Compound & Symmetry & Case & Theory & Result \\
\hline
Bi2Sn2Ni3 & Cm & +2% axial strain along [100] at fixed cross-section & PBE & density of states within about 0.2 eV of the Fermi energy 0.542 states/eV per atom; E(ε) − E(0) 2.908 meV per atom; σ (uniaxial, tension positive) 2.583 GPa \\
WMoSe2Te2 & P-6m2 & - & PBE+D3(BJ) & electron effective mass 0.70 mₑ \\
cadmium(II) sulfide & P6_3mc & +1.5% biaxial strain parallel to (10-10) & PET-MAD-S 1.6+D3(BJ) (machine-learned potential) & E(ε) − E(0) 2.521 meV per atom; half-trace of the in-plane stress tensor (compression negative) 1.064 GPa \\
GePbCSn & P3m1 & - & LDA+SOC & density of states within about 0.2 eV of the Fermi energy 0.287 states/eV per atom \\